Simulation summary

r²SCAN predicts that MnNiSiO₄ in Pnma, #62 has a magnetization M of 0.00 Bohr magnetons per atom.

revPBE gives ordered Sn₀.₂₅Si₀.₇₅O₂ in R3m, #160 an average electron effective mass of 1.20 m_0.